4H-SiC(000-1) surface with each topmost C atom terminated by one H atom, etch step (*Si)3CH + H(g) → (*Si)2CH2 + *Si• (H• breaking the C-Si back bond, from the C side), 0.98 nm² surface cell | r2SCAN+rVV10 (remark: on the hexagonally stacked one of this polytype's two terraces) | calculated band gap of the thin slab before the reaction step, including surface states: 2.93 eV | calculated thin-slab energy gap at the reaction saddle point, taking surface states into account: 0.71 eV | calculated energy gap Eg of the thin slab with its surface states after reaction, before product desorption: 1.23 eV
(0001) surface of α-Al2O3, hydroxylated with 15.3 bridging OH per nm², reaction O-H* + Sn(iPr)(NMe2)3 → O-Sn(iPr)(NMe2)2* + HNMe2 (first ligand exchange), 1.37 nm² supercell | HSE06-D3(BJ)//r2SCAN+rVV10 | calculated thin-slab band gap including surface states before the reaction: 5.60 eV | energy of the slab's highest occupied state with respect to vacuum prior to reaction: -6.36 eV | position of the initial slab's lowest empty electronic state relative to E_vac: -0.76 eV | calculated thin-slab band gap including surface states after the reaction and removal of any gaseous product: 4.83 eV | position of the slab's highest filled level on the vacuum scale following the reaction and release of any volatile product: -5.59 eV | vacuum-referenced LUMO level of the slab after the step and desorption of any gaseous product: -0.76 eV
Ge(110), with one H on each top Ge atom, etch step (*Ge)(*GeH)2Ge• + FNO(g) → (*Ge)(*GeH)2GeF + NO(g) (the dangling bond taking F from FNO), 1.36 nm² cell | HSE06-D3(BJ)//r2SCAN+rVV10 (remark: its k-points omit Γ, so the gap may be too wide) | calculated band gap of the thin slab before the reaction step, including surface states: 1.14 eV | energy of the highest occupied state of the initial slab, referenced to vacuum: -5.04 eV | lowest unoccupied orbital energy of the initial slab on the absolute vacuum scale: -3.90 eV | calculated thin-slab band gap including surface states after the reaction step and removal of any gaseous product: 2.48 eV | highest occupied eigenvalue of the reacted slab, referenced to the vacuum level, with no gas-phase products present: -5.35 eV | E_LUMO − E_vac of the slab (after the step, any gaseous product desorbed): -2.88 eV
OH-terminated α-cristobalite SiO2(101) with 4.9 OH nm⁻² as single silanols, reaction O-H* + Ge(OMe)4 → O-Ge(OMe)3* + MeOH (first ligand exchange), 1.63 nm² supercell | HSE06-D3(BJ)//r2SCAN+rVV10 | calculated thin-slab band gap including surface states before the reaction: 7.75 eV | energy of the slab's highest occupied state with respect to vacuum prior to reaction: -9.20 eV | position of the initial slab's lowest empty electronic state relative to E_vac: -1.45 eV | calculated E_LUMO − E_HOMO of the thin slab in the TS configuration (surface states counted): 6.67 eV | calculated thin-slab band gap including surface states after the reaction and removal of any gaseous product: 7.24 eV | position of the slab's highest filled level on the vacuum scale following the reaction and release of any volatile product: -8.18 eV
Si(100)-(2×1), with one H on each dimer atom, etch step (*Si)2(*SiH)SiH + H2O2(g) → (*Si)(*SiH)SiH(OH) + *Si(OH) (H2O2 breaking the Si-Si back bond; doped with P; P in place of a subsurface Si, two bonds from the site), 1.18 nm² cell | r2SCAN+rVV10 (remark: a state is metallic, and so sensitive to the k-mesh; its k-points omit Γ, so the gap may be too wide) | calculated band gap of the thin slab before the reaction step, including surface states: 0.00 eV
amorphous Si3N4 surface with 4.3 F/nm² and 4.3 NH/nm², etch step (*N)3SiF + H(g) → (*N)2SiF• + *NH (H• breaking the Si-N back bond, from the N side), initial bond lengths at the reacting Si: Si–F 1.58, Si–N 1.73, 1.77 and 1.80 Å, cleaved bond 1.73 Å, 1.16 nm² supercell | HSE06-D3(BJ)//r2SCAN+rVV10 (remark: one patch of a glass that a learned potential made; one site of one small amorphous model; the surface is metastable, as it has a lower form) | calculated band gap of the thin slab before the reaction step, including surface states: 4.96 eV | energy of the highest occupied state of the initial slab, referenced to vacuum: -6.93 eV | lowest unoccupied orbital energy of the initial slab on the absolute vacuum scale: -1.96 eV
clean Si0.5Ge0.5(100)-p(2×2) with buckled dimers, etch step (*Ge)(*Si)(*SiI)GeI → (*Ge)(*Si)GeI2 + *Si (I moving from its neighbour; once the site has reacted with 1 I2), 1.22 nm² surface cell | HSE06-D3(BJ)//r2SCAN+rVV10 (remark: its k-points omit Γ, so the gap may be too wide; one random arrangement of the alloy; other bonds change too; the saddle covers only a later part of the step) | calculated thin-slab energy gap at the reaction saddle point, taking surface states into account: 0.99 eV